First-principles data

1. a Ga dangling bond (backed by three N) near the interface of SiO2 on the polar faces of GaN, 0.7 Å into the GaN from interface 1, the Ga face, (0001), of GaN against SiO2, total charge 0, reaction: among the atoms of Ga-H + HF, a step that breaks Ga-O and F-H and forms Ga-F and H-H: r²SCAN+rVV10 (remark: one path at one site in one model; a more direct path may be much lower; the H2 is bound to the site; an end point may not be fully relaxed; the top is that of the reactants' approach, before the bond breaks; more than one step, with one saddle converged; not checked against measurements) relative energy of the transition structure (zero: neutral passivated defect alone + gaseous HF) -0.09 eV